Computed values

Ag5AuPd6 (Cmmm, #65) by r2SCAN meta-GGA => Pd 4d electron count per atom (filled states) 9.5, mean energy of the filled palladium 4d states measured from the Fermi level -1.99 eV, Ag 4d electron count per atom (filled states) 9.8, mean energy of the filled silver 4d states measured from the Fermi level -4.29 eV, Au 5d electron count per atom (filled states) 9.7, mean energy of the filled gold 5d states measured from the Fermi level -4.04 eV
Co3DyGa2 (P6/mmm, #191) by r2SCAN meta-GGA => Ga 4p electron count per atom (filled states) 2.5, mean energy of the filled gallium 4p states measured from the Fermi level -3.67 eV
As6CuNi (C2/m, #12) by r2SCAN meta-GGA => As 4p electron count per atom (filled states) 3.4, mean energy of the filled arsenic 4p states measured from the Fermi level -3.89 eV
PdSi2SnSr (I4mm, #107) by r2SCAN meta-GGA => Pd 4d electron count per atom (filled states) 9.3, mean energy of the filled palladium 4d states measured from the Fermi level -4.10 eV, Sn 5s electron count per atom (filled states) 1.5, mean energy of the filled tin 5s states measured from the Fermi level -7.62 eV, Sn 5p electron count per atom (filled states) 2.9, mean energy of the filled tin 5p states measured from the Fermi level -3.31 eV
CoGa2O6Te (C2/c, #15) by r2SCAN+U => Co 3d electron count per atom (filled states) 7.2, band center ε_3d − E_VBM of occupied Co states -2.63 eV, Ga 4s electron count per atom (filled states) 0.5, band center ε_4s − E_VBM of occupied Ga states -6.24 eV, Ga 4p electron count per atom (filled states) 0.8, band center ε_4p − E_VBM of occupied Ga states -4.13 eV
Cs3Ce2AcTe6 (C2/m) by r2SCAN+rVV10 => Ac 5f electron count per atom (filled states) 0.4, band center ε_5f − E_VBM of occupied Ac states -2.78 eV, Te 5s electron count per atom (filled states) 1.7, band center ε_5s − E_VBM of occupied Te states -10.43 eV, Te 5p electron count per atom (filled states) 4.8, band center ε_5p − E_VBM of occupied Te states -1.90 eV
C14H14ClN (P-1, #2) by r2SCAN+rVV10 => Cl 3p electron count per atom (filled states) 5.1, band center ε_3p − E_VBM of occupied Cl states -3.16 eV
CH4Co2O7P2 (C2/c, #15) by r2SCAN+rVV10 => P 3p electron count per atom (filled states) 1.2, band center ε_3p − E_VBM of occupied P states -7.13 eV, O 2p electron count per atom (filled states) 5.1, band center ε_2p − E_VBM of occupied O states -5.12 eV
RuSc3 (Cmcm, #63) by r2SCAN meta-GGA => Sc 3d electron count per atom (filled states) 1.8, mean energy of the filled scandium 3d states measured from the Fermi level -1.61 eV, Ru 4d electron count per atom (filled states) 7.6, mean energy of the filled ruthenium 4d states measured from the Fermi level -2.38 eV
HfK2Se6U2 (C2/m, #12) by r2SCAN+rVV10 => K 3p electron count per atom (filled states) 6.0, mean energy of the filled potassium 3p states measured from the Fermi level -15.13 eV, U 6d electron count per atom (filled states) 2.1, U 5f electron count per atom (filled states) 3.1, mean energy of the filled uranium 5f states measured from the Fermi level -0.63 eV, Hf 5d electron count per atom (filled states) 2.6
PaScTe4Tl2 (P2/m, #10) by r2SCAN+rVV10 => Pa 5f electron count per atom (filled states) 1.9, mean energy of the filled protactinium 5f states measured from the Fermi level -0.87 eV, Te 5s electron count per atom (filled states) 1.7, mean energy of the filled tellurium 5s states measured from the Fermi level -11.78 eV, Te 5p electron count per atom (filled states) 4.4, mean energy of the filled tellurium 5p states measured from the Fermi level -3.31 eV
C5Fe2U3 (I4/mmm, #139) by r2SCAN meta-GGA => C 2p electron count per atom (filled states) 3.0, mean energy of the filled carbon 2p states measured from the Fermi level -4.06 eV
BiI4NaO12 (Cc, #9) by r2SCAN+rVV10 => O 2p electron count per atom (filled states) 4.9, band center ε_2p − E_VBM of occupied O states -2.47 eV
Ba4PtSBr2 (P2/m) by r2SCAN+rVV10 => Br 4p electron count per atom (filled states) 5.8, mean energy of the filled bromine 4p states measured from the Fermi level -5.92 eV
Ir2Ni2W (C2/m, #12) by r2SCAN meta-GGA => W 5d electron count per atom (filled states) 4.9, mean energy of the filled tungsten 5d states measured from the Fermi level -3.56 eV, Ni 3d electron count per atom (filled states) 8.8, mean energy of the filled nickel 3d states measured from the Fermi level -2.05 eV, Ir 5d electron count per atom (filled states) 7.9, mean energy of the filled iridium 5d states measured from the Fermi level -3.77 eV
RbKRhF6 (P3m1) by r2SCAN meta-GGA => F 2p electron count per atom (filled states) 5.6, band center ε_2p − E_VBM of occupied F states -3.53 eV